Simulation summary

Task: estimate the DFT (r2SCAN) result for SrTiO3 (strontium titanate) [P2_1/m] (at a temperature of 300 K).
Answer: a-axis lattice thermal conductivity of a single 100 nm grain 3.1 W/(m·K), lattice thermal conductivity along the b axis within a single 100 nm grain 5.7 W/(m·K) and lattice thermal conductivity κL of an individual 100 nm crystallite along the c axis 2.3 W/(m·K)

Task: estimate the DFT (r2SCAN) result for Ba2Al2O5 [Imma] (remark: has imaginary modes; without LO-TO splitting).
Answer: highest optical phonon frequency at Γ 927 cm^-1

Task: estimate the r²SCAN+SOC result for p-type carriers in Hf(SO4)2 (hafnium sulfate) [Pnma] (remark: The holes are so heavy that they may hop rather than move in bands, which the calculation assumes).
Answer: thermoelectric power (TEP) at 300 K with doping of 1e+18 per cubic centimetre 761 μV K⁻¹, thermoelectric power (TEP) at 300 K with doping of 1e+19 per cubic centimetre 562 μV K⁻¹, thermoelectric power (TEP) at 300 K with doping of 1e+20 per cubic centimetre 366 μV K⁻¹ and thermoelectric power (TEP) at 300 K with doping of 1e+21 per cubic centimetre 178 μV K⁻¹

Task: estimate the r²SCAN+rVV10 result for PbHfS3 [Pnma].
Answer: √⟨u²⟩ per Cartesian component for Pb at 0 K 0.042 angstrom, √⟨u²⟩ per Cartesian component for Hf at 0 K 0.035 angstrom and √⟨u²⟩ per Cartesian component for S at 0 K 0.051 angstrom

Task: estimate the r²SCAN+rVV10 result for In2TeSe4 [I4/m].
Answer: calculated band-gap energy 1.62 eV

Q: What does HSE06+SOC give for holes in Ba3CrN3 [P63/m]?
A: The thermoelectric power (TEP) at 600 K with doping of 1e+18 per cubic centimetre is -16 μV K⁻¹, the thermoelectric power (TEP) at 600 K with doping of 1e+19 per cubic centimetre is -15 μV K⁻¹, the thermoelectric power (TEP) at 600 K with doping of 1e+20 per cubic centimetre is -14 μV K⁻¹ and the thermoelectric power (TEP) at 600 K with doping of 1e+21 per cubic centimetre is -18 μV K⁻¹.

Q: What does r²SCAN+SOC give for HgCdSeS [R3m] (remark: The undoped crystal's own electrons and holes change the coefficient by 10 μV/K or more up to 10¹⁸ per cm³ at 300 K, up to 10¹⁹ at 600 K and up to 10²⁰ at 900 K, and the second set's often at heavier doping and lower temperature too. Those values, of which some even have their sign reversed, hang on the gap, and on giving electrons and holes the same relaxation time. r2SCAN usually makes a gap too narrow. HSE06 gives these bands a gap of 0.58 eV)?
A: The undoped a-axis Seebeck coefficient at 300 K is -180 μV K⁻¹, the undoped a-axis Seebeck coefficient at 600 K is -106 μV K⁻¹, the undoped a-axis Seebeck coefficient at 900 K is -81 μV K⁻¹, the Seebeck coefficient Sc of the undoped material at 300 K is -251 μV K⁻¹, the Seebeck coefficient Sc of the undoped material at 600 K is -172 μV K⁻¹ and the Seebeck coefficient Sc of the undoped material at 900 K is -151 μV K⁻¹.

Q: What does DFT (r2SCAN) give for ZnIr2S4 [Fd-3m] (at a temperature of 600 K)?
A: The phonon frequency below which 50% of the heat is carried is 59 cm^-1 and the phonon frequency below which 90% of the heat is carried is 105 cm^-1.